Simulation summary

According to DFT-PBEsol, MgSO4 [Cmcm] has an electron effective mass of 0.50 m_e.
According to RPBE+D3, InAlSb2 [Pmn21] has an electron effective mass of 0.04 m_e.
According to DFT-PBE, Al2CS [R3m] has an electron effective mass of 0.33 m_e.
According to PBEsol+D3, MgZnSiO4 [I2_12_12_1] (+1.5% shear strain between [010] and [100]) has an electron effective mass of 0.37 m_e.
At the DFT-PBEsol level, Sc3InAl3N7 [I4mm] (+6.75% shear strain between [110] and [001]) (remark: doubtful: the gap is so narrow that the bands may be inverted) shows an electron effective mass of 0.29 m_e.
According to GFN1-xTB (tight binding), AlB3N4 [Imm2] (at 6 GPa) (remark: doubtful) has an electron effective mass of 2.50 m_e.
According to DFT-PBEsol, 3C-SiC [F-43m] (+0.5% biaxial strain in the (001) plane) has an electron effective mass of 0.29 m_e. In the lab, unstrained SiC (zincblende, F-43m) shows an electron mass of 0.31 m_e.
At the GFN1-xTB (tight binding) level, zinc-blende CuI (+1% biaxial strain in the (111) plane) shows an electron effective mass of 0.17 m_e. As measured, unstrained CuI (F-43m) has an electron mass of 0.33 m_e (weighted average over directions).
At the PBEsol+U level, SrCaHf2O6 [P4/mmm] shows an electron effective mass of 0.48 m_e.
At the GLLB-SC level, Li3Bi [P6_3/mmc] (-0.8% uniaxial strain along [0001]) shows an electron effective mass of 0.30 m_e.
According to DFT (LDA), MgZn7O8 [R3m] has an electron effective mass of 0.14 m_e.
According to LAK, Al5P4As [I-4m2] (remark: doubtful) has an electron effective mass of 0.38 m_e.
According to WC, InAl2P3 [P3m1] (-3.6% biaxial strain in the (0001) plane) has an electron effective mass of 0.32 m_e.
At the DFT-r2SCAN level, Ca3Mn2O7 [Cmc21] (+1.5% uniaxial strain along [001]) shows an electron effective mass of 0.64 m_e.
According to DFT-PBEsol, a 2D form of W3S4Se2 (+2.4% biaxial strain in its plane) has an electron effective mass of 0.29 m_e.
According to DFT (LDA), GaS [R-3m] (+2.4% biaxial strain in the (0001) plane) has an electron effective mass of 0.16 m_e.
According to vdW-DF, MgZrO3 [P4mm] has an electron effective mass of 0.46 m_e.
According to TPSS, AgSbSn2O6 [R3] has an electron effective mass of 0.40 m_e.
At the DFT-PBE level, Ba2SnTiO6 [P4/mmm] (+1% biaxial strain in the (110) plane) (remark: doubtful) shows an electron effective mass of 0.40 m_e.
According to DFT-PBE, Cd2HfZrO6 [I4/m] has an electron effective mass of 0.28 m_e.
At the DFT-r2SCAN level, TaNbO5 [Cm] shows an electron effective mass of 0.79 m_e.
At the DFT-PBEsol level, KBiO2 [P4mm] shows an electron effective mass of 0.37 m_e.
At the PBE+D3(BJ) level, a 2D form of Sb2Te3 shows an electron effective mass of 0.11 m_e.
At the DFT-PBEsol level, rutile SnO2 shows an electron effective mass of 0.18 m_e. As measured, it has an electron mass of 0.3 m_e (density-of-states).